Calculated properties

With PBE, we obtain for ordered Zn<sub>0.5</sub>Cd<sub>0.5</sub>Te (space group No. 115) (biaxially strained by +2.4% in the (001) plane) an atomic volume of 34 Å³ per atom.
With LDA, we obtain for Bi<sub>5</sub>SbSe<sub>6</sub> (space group No. 156) ([1-100]–[0001] shear strain: +6.75%) an elastic strain energy of 16.93 meV/atom and a shear stress σ<sub>s</sub> of 2.868 GPa.